* HgSnCO in R3m, +1.8% shear strain between [1-100] and [0001]: PBE mean nearest-neighbour (NN) spacing 2.109 Å, shortest Hg–neighbor distance in the first coordination shell 2.184 Å
* Pt$_{2}$Ni$_{2}$GeSi$_{3}$ in #6, +1.2% uniaxial deformation along [001]: PBE maximum first-shell bond length around nickel 2.936 Å, average strain perpendicular to the loading direction -0.376 %
* Rb$_{3}$Cl$_{2}$Br in #164: r²SCAN directionally averaged hole effective mass (harmonic mean) 1.591 m0
* YLuO$_{3}$ in #221: PBE formation enthalpy -2.91 eV/atom
* α-cobalt sulphate, under an applied pressure of 3 GPa: PBE magnetic moment per atom 0.50 μ_B/atom
* NbSnS$_{4}$ in #187: r2SCAN+rVV10 V/N 21.2 Å^3/atom
* SnPbSi$_{4}$Ge$_{6}$ in #6, biaxially strained by -1.5% in the (010) plane: RPBE+SOC average DOS within approximately ±0.4 eV of the Fermi level 0.048 states/eV per atom
* Pb3Ge13 in P3m1, +2.25% shear strain between [1-100] and [0001]: LAK computed E$_{gap}$ 0.00 eV
* Ge$_{3}$Si in #115, +2% uniaxial deformation along [001]: PBEsol (remark: doubtful: the gap is so narrow that the bands may be crossed or inverted) computed E$_{gap}$ 0.10 eV
* SnHfSi$_{2}$O$_{8}$ in #44: PBEsol computed minimum vertical band gap 2.852 eV
* TaW$_{6}$ in #69: EAM (force field) V/N 16.1 Å^3/atom
* RbFeCl3 in P6_3/mmc, #194, -1% isotropic strain within the (0001) plane: PBEsol magnetic moment per atom 0.80 μ_B/atom